With DFT-LDA, we obtain for corundum V2O3 [R-3c] a net magnetization of 0.00 μB/atom.
In the lab, unstrained ZnTa2O6 (Pbcn) shows a band gap of 4.36 eV. With PBE0@PBE, we obtain for ZnTa2O6 [P42/mnm] (-0.8% uniaxial strain along [110]) a calculated minimum direct band gap of 5.407 eV.
Calculations on Cd3HgZnTe5 [#8] with MACE-MPA-0 (machine-learned potential) yield an E_form of -0.43 eV atom⁻¹.
Calculations on Y2InPb5 [#139] with r²SCAN+SOC yield a volume of 27.9 Å^3/atom.
With PET-OMat-S (machine-learned potential), we obtain for HfWN2 [#187] ([1-100] axis strained uniaxially by -1.5%) a strain-induced change in total energy of 1.724 meV/atom and a uniaxial stress (tension positive) of -3.287 GPa.
Calculations on W3MoS4Te4 [Pm] with LAK yield a DOS near EF (about ±0.4 eV) of 0.257 states/eV per atom.
With revPBE, we obtain for GaAlO3 [R32] (on the lattice of InAlO3) an electron effective mass m* of 0.26 mₑ.
Calculations on Sc2InGaS6 [R3] with SevenNet-l3i5 (machine-learned potential) yield an arithmetic mean of the Voigt and Reuss shear moduli of 23.10 GPa, an aggregate Young's modulus Y (VRH) of 62.55 GPa, a stiffness matrix element C11 of 109.7 GPa, a stiffness matrix element C12 of 61.23 GPa, a stiffness matrix element C13 of 48.39 GPa and a stiffness matrix element C33 of 106.8 GPa.
With DFT (PBEsol), we obtain for Li2PbPBi [#99] an E_form of -0.16 eV atom⁻¹.
In experiments on GeTe2 (phase not stated), the optical gap is 0.81 eV (film, annealed at 160 °C, partly crystallised, Tauc plot). Calculations on GeTe2 [P42/nmc] with HSE06 hybrid DFT yield a calculated Eg of 0.00 eV.
With PET-OMat-S (machine-learned potential), we obtain for Ta2Nb3C5 [#166] (biaxially strained by +1% in the (0001) plane) a volume of 11.5 Å^3/atom.
With DFT (PBE), we obtain for CaOsO2Se [P4/mmm] (at 6 GPa) a cell length a of 3.867 angstrom, a c of 5.327 angstrom, a mass per unit volume of 7.114 g/cm³, a ⟨dNN⟩ of 2.240 angstrom, a d_min(Ca–first shell) of 2.734 angstrom and a longest Ca bond length in the first coordination shell of 2.734 angstrom.
Calculations on Al3AsSb2 [#119] with r2SCAN meta-GGA yield an electron effective mass m* of 0.18 mₑ.
Calculations on ScYAl2O6 [#123] with DFT (PBE) yield a volume of 9.9 Å^3/atom.
Calculations on Zr3Ge3N8 [#5] with GLLB-SC yield an electron effective mass m* of 0.78 mₑ.
Calculations on Ba2ZrTiO6 [#225] ([001] axis strained by +3%, remaining dimensions unchanged) with DFT-LDA yield a ⟨dNN⟩ of 2.165 angstrom, a d_min(Zr–first shell) of 2.084 angstrom and a longest Zr bond length in the first coordination shell of 2.132 angstrom.
Calculations on MoReTe4 [#187] with TPSS yield a net magnetization of 0.12 μB/atom.
With DFT-LDA, we obtain for SnGe3Te4 [#12] a volume of 26.7 Å^3/atom.
As measured, MgF2 (P42/mnm) at ambient pressure has a band gap of 12.0 eV. With PBE0, we obtain for fluorite-type magnesium fluoride (P = 16 GPa) a calculated Eg of 10.31 eV.
Calculations on BaVGe3O9 [#188] with PBE+U yield an E_form of -2.42 eV atom⁻¹.
Calculations on Li5VO5 [#15] with PBE+U yield a volume of 9.8 Å^3/atom.
Calculations on YSc2Al3N6 [#12] with PET-OMAD-S (machine-learned potential) (remark: without LO-TO splitting) yield a highest Γ-point phonon frequency of 696 cm-1.
Calculations on Cs4HfSnCl12 [#166] (biaxially strained by -1.5% in the (10-10) plane) with DFT-LDA yield a calculated Eg of 2.34 eV.
With PBEsol+SOC, we obtain for a two-dimensional (2D) nanosheet of SnSiS2Se2 (both in-plane lattice constants changed by -1.2%) (remark: doubtful: the gap is so narrow that the bands may be crossed or inverted) a calculated minimum direct band gap of 0.668 eV.